When the reaction Ru(dmbd)(CO)3 → Ru(dmbd)(CO)2* + CO* (Ru(dmbd)(CO)3 = tricarbonyl(2,3-dimethylbutadiene)ruthenium) at a full inhibitor layer of acetylacetone (enol) (bound by Hacac → C5H7O2* + ½ H2; 3.4 per nm²), less one molecule per cell, on pristine TiN(100) (1.78 nm² supercell) is calculated with r2SCAN+rVV10, the d(Ru–C) of the reacting pair at the TS is 2.75 Å, the d(Ru–N) of the reacting pair at the TS is 4.13 Å and the d(C–Ti) of the reacting pair at the TS is 2.41 Å.